Simulation summary

r²SCAN predicts that solute Ag atoms in ScAl [Pm$\bar{3}$m] (chemical potentials bounded by the elemental phases or spontaneous vacancy formation, competing compounds not considered) (remark: this method missed its lab check; this route is in doubt) has an equilibrium activation energy for diffusion by the Sc vacancy mechanism, relative to its most stable site (Sc-rich limit) of 4.32 eV, an activation energy for Al-vacancy-mediated diffusion at equilibrium under Sc-rich conditions, referenced to the most stable site of 3.18 eV, an activation energy for Sc-vacancy-mediated diffusion at equilibrium under Al-rich conditions, referenced to the most stable site of 1.79 eV and an equilibrium activation energy for diffusion by the Al vacancy mechanism, relative to its most stable site (Al-rich limit) of 4.59 eV.